{"formula": "amorphous form of InGaZnO4", "case": "O atom (bonded to 2 In and 1 Ga; 3.13 Å from the defect) at an O vacancy holding one H (charge -1; as H on metal; the missing O was bonded to 2 In and 1 Zn; nearest metals In at 1.9 Å, Zn at 2.2 Å, In at 2.2 Å, Ga at 3.3 Å and Ga at 3.6 Å)", "xc": "r²SCAN", "remark": "not checked against measurements; a learned potential made the glass; it may ionize in a larger cell; metals trap two of the electrons, and in HSE06 such forms are almost never as stable as charge +1; includes a lasting rearrangement of the glass; without the cell's charged background, about 0.2 eV higher per unit of positive charge; with the core hole its sign may differ", "initial-state oxygen 1s core-electron binding energy minus its mean value in the film without defects [eV]": -0.13, "defect-induced initial-state shift in the O 1s binding energy of the same atom [eV]": -0.20}